Calculated properties

[DFT (LDA)] Co, (0001) film, about 12 Å thick, with Ir for the outermost Co: magnetization M = 1.1 μB/atom
[DFT-PBEsol] beta-FeB (space group Pnma), (001) surface, 6.0 Å film: magnetization M = 0.9 μB/atom
[DFT-PBE] BaSrCu4B4O12 (space group I422) (remark: not the ground state; doubtful): magnetization M = 0.2 μB/atom
[DFT-PBEsol] (100)-oriented Cu1 Ni1 surface (space group C2/m, no. 12), 16.2 Å thick: magnetization M = 0.1 μB/atom
[AM05] Co2 Mo1 Si2 V1 (space group P4̄m2, no. 115): magnetization M = 0.0 μB/atom
[DFT-r2SCAN] Co3 Ta1, (0001) surface slab, approximately 10 Å thick, with Al on the outermost Co sites: magnetization M = 0.2 μB/atom
[DFT-r2SCAN] Cl6 Ga1 Ti1 (space group R3, no. 146): magnetization M = 0.1 μB/atom
[revPBE] Fe1 Ni3, (111) surface slab, approximately 8 Å thick, with Pt on the outermost Ni sites: magnetization M = 1.1 μB/atom
[DFT-PBEsol] Fe1 Ge1 Te4 Tl2 (space group I4̄2m, no. 121): magnetization M = 0.5 μB/atom
[vdW-DF] Ru (ruthenium metal), (0001) surface slab, approximately 8 Å thick, with Fe on the outermost Ru sites: magnetization M = 1.2 μB/atom
[DFT-PBEsol] CoCu (space group P-6m2), (11-20) surface, 4.9 Å film: magnetization M = 0.9 μB/atom
[DFT-PBEsol] AlFeCoNi (space group I4/mmm): magnetization M = 1.0 μB/atom